[HSE06 ΔSCF on r²SCAN+rVV10 geometries] bare rutile TiO2(110), surface Ti atom (bonded to 5 O, and to Cl of the adsorbate; 1.3 Å below the adsorbate-free surface's top heavy atom; one of 2 alike) beside the adsorbed product of the step Si2Cl6 → SiCl3* + SiCl3* (SiCl3 = trichlorosilyl), coverage 0.87 per nm² (remark: its lab check passed, but had no case like this; the product may have lower forms; less sure, as electrons probably drifted into a level that the hole pulls down; less sure for a transition metal in a compound): Ti 2p3/2 chemical shift referenced to the substrate's own Ti 2p3/2 line = -0.15 eV
[RPBE ΔSCF on r²SCAN+rVV10 geometries] clean TiN(100), surface Ti atom (bonded to 5 N, and to O of the adsorbate; 0.3 Å above the adsorbate-free surface's top heavy atom) beside intact adsorbed MoOCl4, surface coverage 0.86 nm⁻² (remark: its lab check passed, but had no case like this; partly dissociated, with a bond stretched by over 18%; may be in another magnetic state; may include a change of magnetic state): Ti 2p3/2 chemical shift referenced to the substrate's own Ti 2p3/2 line = 0.27 eV
[PBEsol ΔSCF on r²SCAN+rVV10 geometries] TiSi2(001) (Strukturbericht C54, clean surface), surface Ti atom (bonded to 8 Si, and to Cl and Al of the adsorbate; 0.1 Å above the adsorbate-free surface's top heavy atom) beside reacted AlMeCl2 (inserted into a surface bond), surface coverage 0.64 nm⁻² (remark: its lab check passed, but had no case like this; the thin slab distorts; the surface is metastable, as it has a lower form; other products may be lower): Ti 2p3/2 chemical shift referenced to the substrate's own Ti 2p3/2 line = 0.74 eV